We ran DFT-PBEsol on Zn4TiSrSb4 (space group No. 10) and found that its D_calc is 6.590 g/cm^3, its average nearest-neighbour interatomic distance is 2.765 Å, its a-axis length is 6.658 Å, its b-axis length is 4.781 Å, its c is 7.001 Å and its conventional unit-cell parameter β is 91.77 °.

We ran DFT-PBEsol on fcc Pb and found that its D_calc is 11.51 g/cm^3, its average nearest-neighbour interatomic distance is 3.484 Å, its a-axis length is 4.927 Å and its avg. NN distance at the Pb site (12 neighbors) is 3.484 Å. Experiment gives it a density of 11350 kg/m³ (293 K) and a = 4.95 Å (fcc (A1), 293 K, 99.99% purity, X-ray diffraction).